First-principles data

Compound  System  Functional  Remark  Isotropic ¹⁷O hyperfine constant a$_{iso}$ [MHz]  Smallest-magnitude principal value of the ¹⁷O hyperfine tensor [MHz]  Principal ¹⁷O hyperfine coupling constant of intermediate magnitude [MHz]  Largest-magnitude ¹⁷O A-tensor principal component [MHz]
amorphous In-Ga-Zn oxide (In:Ga:Zn = 10:1:1)  O atom (neighbours Ga at 1.90 Å (which has 4 O), Zn at 2.03 Å (5 O), In at 2.20 Å (3 O), In at 2.29 Å (5 O); 4.51 Å from the defect) at an O vacancy holding one H (charge 0; as H on metal; the missing O was bonded to 3 In and 1 Ga; nearest metals Ga at 1.8 Å, In at 2.3 Å, In at 2.5 Å, In at 2.8 Å and In at 3.5 Å)  HSE06 on r²SCAN geometries  not checked against measurements; a learned potential made the glass; it may ionize in a larger cell; this form is never the stable one in HSE06  -50.3  -39.5  -39.5  -71.8
amorphous In-Ga-Zn oxide (In:Ga:Zn = 1:3:2)  O atom (neighbours Ga at 1.86 Å (which has 4 O), Ga at 1.96 Å (5 O), Ga at 1.98 Å (4 O); 5.26 Å from the defect) at an O vacancy (charge +1; the missing O was bonded to 3 Ga; nearest metals Ga at 2.1 Å, Ga at 2.5 Å, Ga at 2.6 Å, Zn at 2.7 Å and Ga at 3.5 Å)  r2SCAN  not checked against measurements; a learned potential made the glass; this form is never the stable one in HSE06  -85.0  -66.0  -66.0  -123
amorphous mixed oxide of indium, gallium and zinc in the atomic proportions 2:3:1  O atom (neighbours Ga at 1.89 Å (which has 3 O), Zn at 1.99 Å (4 O), Zn at 2.01 Å (4 O), Zn at 2.20 Å (5 O); 3.11 Å from the defect) at an O vacancy (charge +1; the missing O was bonded to 1 In and 2 Ga; nearest metals In at 1.4 Å, Ga at 2.0 Å, Ga at 2.4 Å, In at 3.3 Å and Zn at 3.5 Å)  LAK on r²SCAN geometries  not checked against measurements; a learned potential made the glass; this form is never the stable one in HSE06  -41.7  -30.4  -30.7  -64.0
amorphous mixed oxide of indium, gallium and zinc in the atomic proportions 3:1:1  O atom (neighbours Ga at 1.87 Å (which has 4 O), In at 2.13 Å (5 O), In at 2.20 Å (4 O); 3.24 Å from the defect) at an O vacancy holding one H (charge 0; as H on metal; the missing O was bonded to 2 In and 1 Zn; nearest metals In at 1.9 Å, Zn at 2.0 Å, In at 2.5 Å, Ga at 3.3 Å and In at 3.5 Å)  LAK on r²SCAN geometries  not checked against measurements; a learned potential made the glass; it may ionize in a larger cell; this form is never the stable one in HSE06  -40.5  -32.0  -32.1  -57.5
InGaZnO$_{4}$ (amorphous, low density, 4.75 g/cm³)  O atom (neighbours Ga at 1.82 Å (which has 4 O), Ga at 1.88 Å (4 O), In at 2.22 Å (4 O); 4.44 Å from the defect) at interstitial H (charge 0; as a hydroxyl; nearest metals Ga at 2.4 Å, Zn at 2.6 Å, In at 2.7 Å, Ga at 3.2 Å and Zn at 3.2 Å)  LAK on r²SCAN geometries  not checked against measurements; a learned potential made the glass; it may ionize in a larger cell  -74.4  -68.5  -68.9  -85.9
a-GaZnO (Ga:Zn = 5:1)  O atom (neighbours Ga at 1.84 Å (which has 4 O), Ga at 1.85 Å (4 O), Ga at 1.92 Å (5 O); 2.44 Å from the defect) at interstitial H (charge 0; as unbonded H; nearest metals Zn at 2.4 Å, Ga at 2.6 Å, Ga at 2.7 Å, Ga at 2.7 Å and Ga at 2.8 Å)  LAK on r²SCAN geometries  a learned potential made the glass; this form is never the stable one in HSE06  -32.4  -25.9  -26.3  -45.0